| compound | case | method | remark | result |
|---|---|---|---|---|
| SiH₂I₂(ads) → SiH₂I(ads) + I(ads) over EtCp-precovered (1.9 per nm²) Co/Si-terminated CoSi(100) | A = 1.56 nm² | RPBE//rev-vdW-DF2 | not checked against measurements; it may split as it lands | reaction energy at infinite separation of the adsorbed species -0.58 eV |
| antipolar orthorhombic (Pbca) HfO2 with Mg on 3.12% of the cation sites and compensating vacancies on 1.56% of the O sites | clamped to the polar phase's (001) plane at +2% biaxial strain, in its own lowest orientation, one quasi-random Hf31MgO63 cell | r²SCAN | not checked against measurements | shortest edge length of the pseudo-cubic unit cell 4.936 Å; intermediate pseudo-cubic cell parameter 5.128 Å; longest edge of the pseudocubic cell 5.344 Å |
| amorphous indium gallium zinc oxide with an atomic ratio of In:Ga:Zn = 3:2:1 | H atom (neighbours Zn at 1.53 Å (which has 3 O), Ga at 2.00 Å (3 O); nearest O at 2.44 and 2.62 Å) at an O vacancy holding two H (charge 0; as two H on metals; the missing O was bonded to 1 In, 1 Ga and 1 Zn; nearest metals Ga at 1.8 Å, Zn at 1.9 Å, In at 2.2 Å, Ga at 3.2 Å and Ga at 3.5 Å) | r²SCAN | such values missed their lab check, which had only other elements; a learned potential made the glass | NQCC C_Q for ²H 0.079 MHz; asymmetry parameter η of the electric field gradient tensor 0.19 |
| gaseous AlMe2(O2CH) | name: (formato)dimethylaluminium | G0W0@ωB97X-D3(BJ)//ωB97X-D3(BJ) | not checked against measurements | ionisation energy of occupied level 2, counted from the highest, degenerate levels grouped 11.5 eV; ionisation energy of occupied level 3, counted from the highest, degenerate levels grouped 12.5 eV; ionisation energy of occupied level 4, counted from the highest, degenerate levels grouped 13.8 eV; ionisation energy of occupied level 5, counted from the highest, degenerate levels grouped 14.4 eV; ionisation energy of occupied level 6, counted from the highest, degenerate levels grouped 16.3 eV; ionisation energy of occupied level 7, counted from the highest, degenerate levels grouped 17.2 eV |
| RhCl adsorbed on Si-terminated MnP-type RhSi(011) (axes b < a < c) precovered with 7.6 Cl per nm² | 1.58 nm² cell | rev-vdW-DF2 | this method missed its lab check on clean surfaces; the surface itself rearranges; the layer rearranges into a higher form than its reference, and a lower one may exist | reaction energy of formation from solid rhodium, gaseous HCl and gaseous H₂ 0.22 eV |
| gaseous PhNHMe | name: N-methylaniline | G0W0@ωB97X-D3(BJ)//ωB97X-D3(BJ) | - | ionisation energy of occupied level 1, counted from the highest, degenerate levels grouped 7.7 eV; ionisation energy of occupied level 2, counted from the highest, degenerate levels grouped 9.0 eV; ionisation energy of occupied level 3, counted from the highest, degenerate levels grouped 10.6 eV; ionisation energy of occupied level 4, counted from the highest, degenerate levels grouped 12.0 eV; ionisation energy of occupied level 5, counted from the highest, degenerate levels grouped 12.5 eV; ionisation energy of occupied level 6, counted from the highest, degenerate levels grouped 12.7 eV |
| bare, unpassivated (001) surface of the monoclinic polymorph of HfO₂ | C atom (bonded to 3 H and C; one of 2 alike) of intact adsorbed AlMe2(OiPr), surface coverage 0.95 nm⁻² | r2SCAN ΔSCF on r2SCAN+rVV10 geometries | its lab check passed, but had no case like this; the surface is metastable, as it has a lower form; at best metastable, as a reacted form is lower; a bond of the surface opens | binding energy E_b of the carbon 1s level with respect to the vacuum level of the surface without adsorbates (calibrated to one measured line) 290.11 eV |
| Al(CH3CH(CH2)CH3)3 adsorbed on Al/Cu-terminated θ-CuAl2(101) | - | r2SCAN+rVV10//rev-vdW-DF2 | the same calculation in rev-vdW-DF2 missed its lab check; some starts fell apart, so it may be short-lived | adsorption energy E_ads (negative = bound) -1.15 eV; reaction energy of formation from solid aluminum, gaseous CH₄ and gaseous H₂ 7.62 eV |